First-principles data

1. amorphous indium zinc oxide with an atomic In:Zn ratio of 1:1, O atom (bonded to 3 In and 1 Zn; 3.08 Å from the defect) at interstitial H (charge +1; as a hydroxyl; nearest metals In at 2.6 Å, Zn at 2.6 Å, In at 2.7 Å, In at 2.9 Å and In at 3.0 Å): LAK on r²SCAN geometries (remark: such values missed their lab check; a learned potential made the glass; includes a lasting rearrangement of the glass) ¹⁷O quadrupolar coupling constant C_Q 2.84 MHz